Simulation summary

1. bare Ru(0001) surface, reaction MoO2Cl2 → MoOCl2* + O* at a full inhibitor layer of acetic acid (bound by AcOH → C2H3O2* + ½ H2; 7.6 per nm²), less one molecule per cell,, in-plane cell area 1.57 nm²: r2SCAN+rVV10 (remark: not checked against measurements) adsorbed-product state energy with respect to the isolated reactants -0.52 eV